Calculated properties

(10-10) CaTaN2 surface [R-3m, #166], 4.5 Å thin film by rev-vdW-DF2 => D(E) averaged from about 0.2 eV below to about 0.2 eV above EF 0.394 states/eV per atom
Y4CN [Imma], (110) surface, 5.0 Å film by r²SCAN => D(E) averaged from about 0.2 eV below to about 0.2 eV above EF 0.716 states/eV per atom
(110) MoPt2SiGe2 surface [Pmc21, #26], 9.9 Å thin film by HSE => D(E) averaged from about 0.2 eV below to about 0.2 eV above EF 0.292 states/eV per atom
(010) Ca5LaN4 surface [C2/m, #12], 5.4 Å thin film by WC => D(E) averaged from about 0.2 eV below to about 0.2 eV above EF 0.233 states/eV per atom
(010) Cu2SnTe3 surface [Imm2, #44], 19.3 Å thin film by r²SCAN+SOC => D(E) averaged from about 0.2 eV below to about 0.2 eV above EF 0.084 states/eV per atom
SrRhZn, (100)-oriented film, around 9 Å in thickness, indices relative to the ordered structure's axes, outermost Rh exchanged for Co by r²SCAN (remark: doubtful) => D(E) averaged from about 0.2 eV below to about 0.2 eV above EF 0.442 states/eV per atom
Ti2NbIn [Fm-3m], (110) surface, 11.6 Å film by MS-PBEl => D(E) averaged from about 0.2 eV below to about 0.2 eV above EF 1.085 states/eV per atom
(001) CuPtSb surface [Cmce, #64], 12.9 Å thin film by r²SCAN => D(E) averaged from about 0.2 eV below to about 0.2 eV above EF 0.487 states/eV per atom
Fe4ZnGa [C2/m], (110) surface, 10.5 Å film by HISS => D(E) averaged from about 0.2 eV below to about 0.2 eV above EF 0.210 states/eV per atom, spin polarisation in the vicinity of the Fermi level 0.13 %
(101) MnIr2Al3 surface [P4/mmm, #123], 11.2 Å thin film by mBEEF => D(E) averaged from about 0.2 eV below to about 0.2 eV above EF 0.381 states/eV per atom, spin polarisation in the vicinity of the Fermi level -24.26 %, largest on-site spin moment 3.815 Bohr magnetons
(100) GaB2As2Sb surface [Imm2, #44], 5.3 Å thin film by r²SCAN => D(E) averaged from about 0.2 eV below to about 0.2 eV above EF 0.086 states/eV per atom
(110) Ti6C3O2 surface [C2/m, #12], 4.3 Å thin film by HSE => D(E) averaged from about 0.2 eV below to about 0.2 eV above EF 0.376 states/eV per atom